r2SCAN meta-GGA predicts that tetragonal Mg3Rh2F12 [P-42_1m] has a bulk modulus B0 of 88 GPa.